Computed values

Within HSE (33% exact exchange) with PBEsol spin-orbit shift, GaAs–20% GaSb solid solution with 10^18.16 cm⁻³ Be doping, grown at 400 °C (anion share 0.55) is found to have an acceptor level above the valence band maximum of 0.0185 eV.
Cu1 Ge3 Nd2 Rh2 (No. 38) was studied in DFT-r2SCAN, where its E_f equals -0.89 eV/atom.